Simulation summary

When an O atom (bonded to 2 In and 1 Ga; 3.41 Å from the defect) at an O vacancy holding one H (charge +1; as H on metal; the missing O was bonded to 1 In, 1 Ga and 1 Zn; nearest metals Ga at 1.8 Å, Zn at 1.9 Å, In at 2.2 Å, Zn at 3.2 Å and Ga at 3.2 Å) in amorphous InGaZnO4 generated with a cooling rate of 270 K/ps is calculated with r²SCAN (remark: not checked against measurements; a learned potential made the glass; without the cell's charged background, about 0.2 eV higher per unit of positive charge; with the core hole its sign may differ), the initial-state O 1s binding-energy shift (relative to its element's mean in the defect-free film) is -0.22 eV and the initial-state O 1s binding-energy shift (relative to the same atom without the defect) is 0.11 eV.